Crystal; Case; Functional; Remark; Result
InGaZnO4 (amorphous); "Zn atom (neighbours O at 1.90, 1.96 and 1.99 Å; H at 1.63 Å; nearest metal Ga at 2.95 Å; 1.63 Å from the defect) at an O vacancy holding one H (charge +1; as H on metal; the missing O was bonded to 3 In and 1 Zn; nearest metals Zn at 1.8 Å, In at 2.2 Å, In at 2.3 Å, In at 2.5 Å and Zn at 3.0 Å)"; LAK on r2SCAN geometries; "such values missed their lab check; a learned potential made the glass"; "C_Q(⁶⁷Zn) -14.2 MHz; electric field gradient asymmetry parameter 0.58"
amorphous In-Ga-Zn oxide (In:Ga:Zn = 1:3:2); "Zn atom (bonded to 4 O; 3.97 Å from the defect) at an O vacancy holding two H (charge +2; as one H on metal and a hydroxyl; the missing O was bonded to 1 Ga and 3 Zn; nearest metals Ga at 1.7 Å, Zn at 2.1 Å, Zn at 2.2 Å, Zn at 2.7 Å and Ga at 3.0 Å)"; r2SCAN; "such values missed their lab check; a learned potential made the glass; includes a lasting rearrangement of the glass"; "C_Q(⁶⁷Zn) -27.1 MHz; electric field gradient asymmetry parameter 0.46"
amorphous gallium-zinc oxide (1:5 Ga:Zn); "Zn atom (bonded to 4 O; 3.54 Å from the defect) at an O vacancy holding one H (charge +1; as H on metal; the missing O was bonded to 1 Ga and 3 Zn; nearest metals Zn at 1.5 Å, Zn at 2.1 Å, Zn at 2.1 Å, Ga at 2.4 Å and Zn at 3.4 Å)"; LAK on r2SCAN geometries; "such values missed their lab check; a learned potential made the glass"; C_Q(⁶⁷Zn) 20.7 MHz
amorphous gallium-zinc oxide (1:2 Ga:Zn); "Zn atom (bonded to 3 O; to 4 O without the defect; 2.01 Å from the defect) at an O vacancy (charge 0; the missing O was bonded to 1 Ga and 2 Zn; nearest metals Ga at 1.5 Å, Zn at 1.6 Å, Zn at 2.0 Å, Ga at 3.1 Å and Zn at 3.6 Å)"; LAK on r2SCAN geometries; "such values missed their lab check; a learned potential made the glass"; C_Q(⁶⁷Zn) 28.6 MHz
a-InGaZnO (In:Ga:Zn = 5:1:3); Zn atom (bonded to 4 O at 1.94 to 2.11 Å), non-defective cell, melt-quench realization 3; r2SCAN with semicore states; "such values missed their lab check; a learned potential made the glass"; C_Q(⁶⁷Zn) 14.5 MHz
a-InGaZnO (In:Ga:Zn = 1:1:4); "Zn atom (bonded to 4 O; 2.44 Å from the defect) at an O vacancy (charge +2; the missing O was bonded to 1 In and 3 Zn; nearest metals In at 2.0 Å, Zn at 2.4 Å, Zn at 2.4 Å, Zn at 2.5 Å and Zn at 3.1 Å)"; r2SCAN; "such values missed their lab check; a learned potential made the glass"; "C_Q(⁶⁷Zn) 27.6 MHz; electric field gradient asymmetry parameter 0.19"
amorphous indium-zinc oxide (1:5 In:Zn); "Zn atom (bonded to 4 O; to 5 O without the defect; 2.65 Å from the defect) at interstitial H (charge -1; as a hydroxyl; nearest metals Zn at 2.4 Å, Zn at 2.5 Å, Zn at 2.5 Å, Zn at 2.6 Å and Zn at 2.7 Å)"; HSE06 on r2SCAN geometries; "such values missed their lab check; a learned potential made the glass; metals trap two of the electrons, and in HSE06 such forms are almost never as stable as charge +1; includes a lasting rearrangement of the glass"; C_Q(⁶⁷Zn) 17.1 MHz
amorphous Ga-Zn oxide (Ga:Zn = 1:1); Zn atom (bonded to 4 O at 1.92 to 2.25 Å), defect-free, quenched sample 2; LAK on r2SCAN geometries; "such values missed their lab check; a learned potential made the glass"; C_Q(⁶⁷Zn) 30.2 MHz
a-InGaZnO (In:Ga:Zn = 5:1:6); "Zn atom (bonded to 4 O; 3.05 Å from the defect) at interstitial H (charge -1; as H on metal; nearest metals Zn at 1.7 Å, Zn at 1.8 Å, Zn at 2.7 Å, Zn at 3.1 Å and Zn at 3.2 Å)"; r2SCAN; "such values missed their lab check; a learned potential made the glass; usually not the lowest form at this charge"; "C_Q(⁶⁷Zn) -21.4 MHz; electric field gradient asymmetry parameter 0.83"
amorphous In-Zn oxide (In:Zn = 1:3); "Zn atom (bonded to 4 O; 4.00 Å from the defect) at interstitial H (charge -1; as H on metal; nearest metals Zn at 1.7 Å, Zn at 1.7 Å, In at 2.6 Å, Zn at 2.8 Å and Zn at 3.0 Å)"; HSE06 on r2SCAN geometries; "such values missed their lab check; a learned potential made the glass; usually not the lowest form at this charge; includes a lasting rearrangement of the glass"; C_Q(⁶⁷Zn) 12.6 MHz
a-InGaZnO (In:Ga:Zn = 1:3:6); Zn atom (bonded to 5 O at 1.94 to 2.14 Å), non-defective cell, melt-quench realization 1; LAK on r2SCAN geometries; "such values missed their lab check; a learned potential made the glass"; C_Q(⁶⁷Zn) 7.8 MHz
a-InGaZnO (In:Ga:Zn = 1:1:2); "Zn atom (bonded to 5 O; 3.94 Å from the defect) at interstitial H (charge -1; as a hydroxyl; nearest metals Ga at 2.3 Å, Zn at 2.4 Å, Zn at 2.5 Å, Ga at 2.6 Å and In at 2.8 Å)"; r2SCAN; "such values missed their lab check; a learned potential made the glass; metals trap two of the electrons, and in HSE06 such forms are almost never as stable as charge +1; includes a lasting rearrangement of the glass"; "C_Q(⁶⁷Zn) 17.8 MHz; electric field gradient asymmetry parameter 0.64"